Calculated properties

CeMgPN in R$\bar{3}$m by r²SCAN => net magnetic moment μ 0.0 μB/atom
Mn$_2$V$_2$O$_9$ in C2/m by r²SCAN => net magnetic moment μ 0.0 μB/atom
cubic Laves phase SrPd$_2$ in Fd$\bar{3}$m by GGA-PBE => net magnetic moment μ 0.0 μB/atom
Sr$_2$AsF in P3m1 by r²SCAN => net magnetic moment μ 0.0 μB/atom
SrCo$_2$Ge$_2$ in I4/mmm by GGA-PBE => net magnetic moment μ 0.0 μB/atom
KMnSb in P4/nmm by r²SCAN => net magnetic moment μ 0.0 μB/atom
NbCoC$_2$ in P4/nmm by r²SCAN => net magnetic moment μ 0.0 μB/atom
fcc aluminum by r²SCAN => net magnetic moment μ 0.0 μB/atom
Ag$_2$PdF$_6$ in P$\bar{3}$1m by r²SCAN => net magnetic moment μ 0.0 μB/atom
NiHfCl$_6$ in R$\bar{3}$ by r²SCAN+U => net magnetic moment μ 0.0 μB/atom
TiCu$_4$In in F$\bar{4}$3m by r²SCAN => net magnetic moment μ 0.0 μB/atom
MgTa$_3$H$_6$ in P$\bar{3}$m1 by r²SCAN => net magnetic moment μ 0.0 μB/atom
GdNiSi in Pnma by r²SCAN => net magnetic moment μ 0.0 μB/atom
K$_2$Na$_5$O$_2$I$_3$ in I4/mmm by r²SCAN => net magnetic moment μ 0.0 μB/atom
Cs$_2$Sn$_2$Se$_5$ in I$\bar{4}$2m by r²SCAN+rVV10 => net magnetic moment μ 0.0 μB/atom
PdBrCl in P-1 by r²SCAN+rVV10 => net magnetic moment μ 0.0 μB/atom
rubidium potassium sodium oxide (RbK₄NaO₃) in #129 by r²SCAN => net magnetic moment μ 0.0 μB/atom
K$_3$CrF$_6$ in P2$_1$/c by r²SCAN+U (remark: the magnetic order is undecided) => net magnetic moment μ 0.3 μB/atom
CsCl-type NdMg by r²SCAN (remark: 4f moments left out) => net magnetic moment μ 0.0 μB/atom
VNi$_3$Be$_4$ in P4/mmm by r²SCAN => net magnetic moment μ 0.3 μB/atom
Tl2SbAsO6 in P-31c by r²SCAN+rVV10 => net magnetic moment μ 0.0 μB/atom
CoPO$_3$F in P6$_3$mc by r²SCAN+U+rVV10 => net magnetic moment μ 0.0 μB/atom
Th$_6$ScNi$_3$ in P6$_3$mc by LDA => net magnetic moment μ 0.0 μB/atom
Sb$_6$O$_{13}$ in Imm2 by r²SCANh => net magnetic moment μ 0.0 μB/atom